rVV10 gives ordered SnTe<sub>0.25</sub>S<sub>1.75</sub> (space group P3m1) (+3% biaxial strain in (0001), no Poisson relaxation) a computed band gap of 0.4 eV.